Simulation summary

- Ge2SnF8 (#12), atomically thin sheet, 3 monolayers: HSE06 computed band gap Eg 4.77 eV
- δ-Pd2Al3 (P-3m1): r2SCAN cell parameter a 4.219 angstrom, c lattice constant 5.158 angstrom; vs expt.: a = 4.227, c = 5.167 Å (δ)
- CaAu7 (#225), neutral Au_{i} center, supercell of 32 atoms: r2SCAN largest displacement of a host atom 0.543 angstrom
- Ti2MoGe2Si4 (C222), Sn substituting for Ge, 1 in 8: r2SCAN cell parameter a 4.778 angstrom, b 8.318 angstrom, c lattice constant 6.573 angstrom, doped-site bond distance d_avg, averaged over the 10 nearest neighbours 2.758 angstrom, volume change per atom 1.520 %
- tetragonal perovskite cesium strontium chloride: HSE06 cell parameter a 7.909 angstrom, c lattice constant 5.763 angstrom, ρ_calc 3.011 g cm⁻³, average nearest-neighbor distance 3.018 angstrom, Cs–neighbour distance averaged over the 8 closest atoms 3.770 angstrom
- WPt2Ge3 (#26): r2SCAN+SOC computed band gap Eg 0.00 eV
- Fe3Pt2Ni (C2/m), (100) surface, 12.8 Å film: HSE12s average DOS within approximately ±0.2 eV of the Fermi level 0.320 states/eV per atom, DOS spin polarization near EF -27.26 %, largest atomic spin magnetic moment 3.600 μ_B
- Sc3Rh (Pnma): r2SCAN+D3(BJ) heat of formation -0.58 eV per atom
- TiNbWN3 (#174), neutral V_{Nb} center, supercell of 36 atoms: r2SCAN average DOS within approximately ±0.4 eV of the Fermi level 0.183 states/eV per atom
- Mg4IrCu (I422), Pb substituting for Mg, 1 in 32: rMS-RPBEl average DOS within approximately ±0.4 eV of the Fermi level 0.312 states/eV per atom
- Mg2Ga(10-10) surface (#155), 6.2-Å-thick slab: MACE-MPA-0 (machine-learned potential) E_surf 0.63 J/m^2
- TiTcPtAl (F-43m): PBEsol VRH shear modulus G 118.3 GPa, Hill-averaged Young's modulus 301.7 GPa, c11 387.4 GPa, c12 142.0 GPa, c44 115.4 GPa
- Ti5VSn2O2 (Amm2): r2SCAN ρ_calc 6.311 g cm⁻³, average nearest-neighbor distance 2.223 angstrom, cell parameter a 8.158 angstrom, b 3.128 angstrom, c lattice constant 11.54 angstrom, Ti–neighbour distance averaged over the 2 closest atoms 2.095 angstrom
- PtAuAg2 (#166): EAM (force field) V/N 16.1 Å3/atom
- Ag5Cu3(100) surface (#107), 5.9-Å-thick slab: EAM (force field) E_surf 1.01 J/m^2
- Mg2Cd3Te5 (#5): PET-OMAD-S (machine-learned potential) heat of formation -0.55 eV per atom
- Au2Al (Pnma), (100) surface, 13.6 Å film: HSE06 computed band gap Eg 0.00 eV; vs expt.: bulk Au2Al (phase not stated): band gap = 0 eV (metallic, no gap)
- TaW3S2Se6 (#187), neutral Se_{S} center, 48-atom cell, μi = μi(pure element): LDA (remark: doubtful: it includes the strain energy of another functional's geometry) energy of formation 0.45 eV
- CaMg2Ir(010) surface (#63), 10.2-Å-thick slab: r2SCAN average nearest-neighbor distance 2.748 angstrom, extent of the slab's atomic coordinates along the surface normal 9.017 angstrom, shortest interatomic distance 2.663 angstrom
- La3IrNi2Zn3, slab cut parallel to the (10-10) plane, ~12 Å thick, indexed on the ordered crystal's axes, outermost La replaced by Sm: PBEsol average nearest-neighbor distance 2.680 angstrom, thickness d from the bottommost to the topmost atom 11.08 angstrom, first-neighbor distance from a substitutional site to the film's host atoms 2.847 angstrom
- InAl2PSb2(11-20) surface (#156), 10.7-Å-thick slab: HSE06 E_vac − E_CBM 4.04 eV
- CoCu(100) surface (#129), 5.4-Å-thick slab: PBEsol net magnetic moment μ 0.85 μ_B/atom
- MgHf4Zr5 (P4/mmm), (101) surface, 9.3 Å film: PBEsol work function φ 3.50 eV
- Cd3S2Se (Cc), (010) surface, 7.3 Å film: PET-MAD-S 1.6 (machine-learned potential) E_surf 0.37 J/m^2